Computed values

* Sc-Cu-Cd compound ScCuCd in P-62m: DFT (r2SCAN) α²F-weighted log-average phonon energy from r2SCAN 11.9 meV, clean-limit London penetration depth (r2SCAN) 56 nm, coherence length ξ of the defect-free superconductor calculated with the r2SCAN functional 627 nm, electron–phonon coupling constant times mean square phonon energy in r2SCAN 119 meV², Bc(0 K) 7 mT
* RuRhAs2 in Pmn21: DFT (r2SCAN) α²F-weighted log-average phonon energy from r2SCAN 12.4 meV, clean-limit London penetration depth (r2SCAN) 76 nm, coherence length ξ of the defect-free superconductor calculated with the r2SCAN functional 466 nm, relative spread of the superconducting gap Δk across the Fermi surface in r2SCAN 69 %, electron–phonon coupling constant times mean square phonon energy in r2SCAN 127 meV²
* Li-Al compound Li3Al2 in R-3m: DFT (r2SCAN) α²F-weighted log-average phonon energy from r2SCAN 25.3 meV, electron–phonon coupling constant times mean square phonon energy in r2SCAN 259 meV²
* Ca-Ga compound CaGa in Cmcm: DFT (r2SCAN) α²F-weighted log-average phonon energy from r2SCAN 8.6 meV, clean-limit London penetration depth (r2SCAN) 59 nm, coherence length ξ of the defect-free superconductor calculated with the r2SCAN functional 559 nm, relative spread of the superconducting gap Δk across the Fermi surface in r2SCAN 135 %, electron–phonon coupling constant times mean square phonon energy in r2SCAN 94 meV²
* Pd-Pb compound Pd3Pb in I4/mmm: DFT (r2SCAN) α²F-weighted log-average phonon energy from r2SCAN 9.6 meV, product λ⟨ω²⟩ of EPC constant and mean square phonon frequency 27 meV²
* ThRh2Ge2 (thorium rhodium germanide) in P4/nmm: DFT (r2SCAN) α²F-weighted log-average phonon energy from r2SCAN 11.7 meV, clean-limit London penetration depth (r2SCAN) 71 nm, coherence length ξ of the defect-free superconductor calculated with the r2SCAN functional 91 nm, relative spread of the superconducting gap Δk across the Fermi surface in r2SCAN 72 %, electron–phonon coupling constant times mean square phonon energy in r2SCAN 156 meV²
* CaRu2P2 (calcium ruthenium phosphide) in I4/mmm: DFT (r2SCAN) α²F-weighted log-average phonon energy from r2SCAN 19.1 meV, electron–phonon coupling constant times mean square phonon energy in r2SCAN 209 meV²
* Re2TcSi2 (rhenium technetium silicide) in I4/mmm: DFT (r2SCAN) α²F-weighted log-average phonon energy from r2SCAN 20.6 meV, clean-limit London penetration depth 40 nm, coherence length ξ of the defect-free superconductor calculated with the r2SCAN functional 3384 nm, electron–phonon coupling constant times mean square phonon energy in r2SCAN 230 meV²
* TlCu4Se3 (thallium copper selenide) in P4/mmm: DFT (r2SCAN) α²F-weighted log-average phonon energy from r2SCAN 8.2 meV, electron–phonon coupling constant times mean square phonon energy in r2SCAN 38 meV²
* NaSrRh4B4 (sodium strontium rhodium boride) in F222: DFT (r2SCAN) α²F-weighted log-average phonon energy from r2SCAN 26.4 meV, electron–phonon coupling constant times mean square phonon energy in r2SCAN 401 meV²
* La-Tl-Pb compound LaTlPb2 in P4/mmm: DFT (r2SCAN) α²F-weighted log-average phonon energy from r2SCAN 7.4 meV, clean-limit London penetration depth (r2SCAN) 46 nm, coherence length ξ of the defect-free superconductor calculated with the r2SCAN functional 6337 nm, electron–phonon coupling constant times mean square phonon energy in r2SCAN 29 meV², depairing current density Jd of the defect-free crystal 1 MA/cm²
* Li2MgB2 in R-3m: DFT (r2SCAN) α²F-weighted log-average phonon energy from r2SCAN 45.0 meV, clean-limit London penetration depth (r2SCAN) 46 nm, coherence length ξ of the defect-free superconductor calculated with the r2SCAN functional 453 nm, relative spread of the superconducting gap Δk across the Fermi surface in r2SCAN 260 %, electron–phonon coupling constant times mean square phonon energy in r2SCAN 1718 meV²